Computed values

Crystal  Symmetry  Case  Functional  Average volume per atom [Å³ per atom]
AgCuMgSiSe4  I-4  -  AM05  23.2
ordered Sn$_{0.2}$Ge$_{0.8}$  R3m  at 6 GPa  r²SCAN  23.3
K3P  P63/mmc  +3.6% biaxial strain in the (0001) plane  vdW-DF-cx  36.9
NaLaSeS  C2/m  -  LDA  25.2